DFT results

the reaction Al(dmap)* → Al* + dmap* on Al/Cu-terminated θ-CuAl2(101), dmap: 1-dimethylamino-2-propoxide; RPBE//rev-vdW-DF2 (remark: the saddle has no imaginary mode on a rigid slab); E<sub>TS</sub> − E<sub>IS</sub>, with the adsorbed reactant as initial state: 0.95 eV
the reaction Ru(acac)3* → Ru(CH3C(O)CHC(CH2)O)(acac)2* + H* on Ru(10-15) precovered with 5.9 O per nm², 1.69 nm² cell, acac: acetylacetonate; r2SCAN+rVV10//rev-vdW-DF2 (remark: the same calculation in rev-vdW-DF2 missed its lab check on clean surfaces' barriers; the layer rearranges into a higher form than its reference, and a lower one may exist; the search may have missed a lower arrangement of the layer); E<sub>TS</sub> − E<sub>IS</sub>, with the adsorbed reactant as initial state: 0.32 eV; apparent activation energy relative to the gas-phase reactant: -3.61 eV; difference in gas-referenced transition-state energy between the covered and clean surfaces (covered − clean): 2.37 eV
reaction MoH2(EtCp)2* → MoH(EtCp)2* + H* on Mo(110) precovered with 9.1 H per nm², cell cross-section 1.75 nm^2; optB88-vdW//rev-vdW-DF2 (remark: the same calculation in rev-vdW-DF2 missed its lab check on clean surfaces' barriers; an adsorbate's ring lies on the surface, and has nearly left its metal); E<sub>TS</sub> − E<sub>IS</sub>, with the adsorbed reactant as initial state: 0.28 eV
the reaction Ir(CH2CHCH2)(CO)3* → Ir(CH2CHCH)(CO)3* + H* on Ir(211) precovered with 7.7 O per nm², 1.82 nm² cell; r2SCAN+rVV10//rev-vdW-DF2 (remark: the same calculation in rev-vdW-DF2 missed its lab check on clean surfaces' barriers; an adsorbed state may be short-lived; it may split as it lands; a lower path, on which other bonds change too, may exist; the path may rise further; only an estimate, as no saddle converged); E<sub>TS</sub> − E<sub>IS</sub>, with the adsorbed reactant as initial state: 0.75 eV
Si<sub>3</sub>H<sub>8</sub>* dissociation to SiH<sub>3</sub>SiH<sub>2</sub>SiH<sub>2</sub>* + H* on the (111) face of Si-terminated CoSi<sub>2</sub> carrying 3.6 CO per nm², cell cross-section 1.12 nm^2; r2SCAN+rVV10//rev-vdW-DF2 (remark: the same calculation in rev-vdW-DF2 missed its lab check on clean surfaces' barriers); E<sub>TS</sub> − E<sub>IS</sub>, with the adsorbed reactant as initial state: 0.50 eV; reverse activation energy relative to the separately adsorbed products: 1.41 eV; apparent activation energy relative to the gas-phase reactant: 0.03 eV
CHCHCHCHCCHCH* fragmentation step giving CHCHCCHCH* + C<sub>2</sub>H<sub>2</sub>* on an Rh(100) slab; r2SCAN+rVV10//rev-vdW-DF2 (remark: the same calculation in rev-vdW-DF2 missed its lab check); E<sub>TS</sub> − E<sub>IS</sub>, with the adsorbed reactant as initial state: 0.94 eV